{"compound": "amorphous InGaZnO4 of low density (5.53 g/cm³)", "system": "In atom (neighbours O at 2.05, 2.11 and 2.18 Å; nearest metal Zn at 3.30 Å; 2.51 Å from the defect) with the most spin in its sphere at an O vacancy holding one H (charge 0; as H on metal; the missing O was bonded to 3 In and 1 Ga; nearest metals Ga at 1.9 Å, In at 2.3 Å, In at 2.5 Å, In at 2.8 Å and In at 2.9 Å)", "method": "LAK on r2SCAN geometries", "remark": "not checked against measurements; a learned potential made the glass; the isotropic part lacks core polarization; this form is never the stable one in HSE06", "¹¹⁵In Fermi contact hyperfine coupling [MHz]": 5717, "principal hyperfine parameter A_ii of ¹¹⁵In (smallest in magnitude) [MHz]": 5602, "¹¹⁵In hyperfine interaction along the principal axis of second-strongest coupling [MHz]": 5607, "largest-magnitude eigenvalue of the In-115 hyperfine matrix [MHz]": 5941}